First-principles data

Q: What does r2SCAN ΔSCF on r2SCAN+rVV10 geometries give for a surface Zn atom (bonded to 3 O, and to O of the adsorbate; 1.5 Å below the adsorbate-free surface's top heavy atom) beside reacted H2O2 (split into HO2 (on Zn) and H (on O)) on bare a-InGaZnO₄ (adsorbed at an areal density of 0.86/nm²) (remark: its lab check passed, but had no case like this; one small patch, and a learned potential made the glass; other products may be lower)?
A: The Zn 2p3/2 CLS relative to the substrate component is 0.11 eV, the Zn 2p3/2 CLS in the initial-state approximation, relative to the substrate peak is -0.12 eV and the screening component of the substrate-referenced zinc 2p3/2 binding-energy shift is 0.23 eV.